PET-MAD-S 1.6 (machine-learned potential) gives orthorhombic Hf2NbSi2Ge (space group Cmmm) an average volume per atom of 17.2 Å^3/atom.
DFT (r2SCAN) predicts that rhombohedral Ba2TlVO6 (space group R-3) (lattice fixed to that of Ba2TlNbO6) has a computed band gap E_g of 1.17 eV.
DFT (PBEsol) predicts that tetragonal Ta8Ru (space group I4/mmm) has an average DOS within approximately ±0.2 eV of the Fermi level of 0.993 states/eV per atom.
PET-MAD-S 1.6 (machine-learned potential) gives Rb2NaBi (space group P63/mmc) a shear modulus (VRH average) of 8.88 GPa, a Young's modulus E in the Hill approximation of 21.00 GPa, a stiffness matrix element C11 of 26.47 GPa, a stiffness matrix element C12 of 5.94 GPa, a stiffness matrix element C13 of 4.64 GPa and a stiffness matrix element C33 of 17.93 GPa.
LAK gives tetragonal Cs2ZrClBr5 (space group I4mm) a computed band gap E_g of 3.26 eV.
r²SCAN+D3(BJ) gives monoclinic As2S3O2 (space group C2/c) a density of 3.401 g/cm³, a mean nearest-neighbour (NN) spacing of 1.820 angstrom, a cell length a of 20.01 angstrom, a length of lattice vector b of 4.868 angstrom, a unit cell dimension c of 5.600 angstrom and a β (conventional cell) of 95.48 deg.
DFT (PBEsol) predicts that W4Pd5Pt3 (space group C2) has an average volume per atom of 14.7 Å^3/atom.
WC gives KAgTlAlS4 (space group I-4) an effective mass of electrons of 0.26 m₀.
rev-vdW-DF2 predicts that trigonal SnGeTe3 (space group P-31m) ((0001) biaxial strain, ε = -1%) has an average DOS within approximately ±0.2 eV of the Fermi level of 0.378 states/eV per atom, an E(ε) − E(0) of 1.239 meV atom⁻¹ and a mean biaxial stress (tension positive) of -0.591 GPa.
hybrid DFT (HSE06) predicts that tetragonal SrCaCr2O8 (space group I-4m2) has a computed minimum direct energy gap of 3.929 eV, a shear modulus (VRH average) of 25.21 GPa, a Young's modulus E in the Hill approximation of 67.06 GPa, a stiffness matrix element C11 of 118.7 GPa, a stiffness matrix element C12 of 16.64 GPa and a stiffness matrix element C13 of 41.08 GPa.
DFT (r2SCAN) gives V8Ga4BC3 (space group R3m) (-1.6% biaxial strain in the (0001) plane) an average volume per atom of 11.6 Å^3/atom.
r²SCAN+D3(BJ) gives trigonal ZrTiSe2Te2 (space group P3m1) an average DOS within approximately ±0.2 eV of the Fermi level of 0.267 states/eV per atom.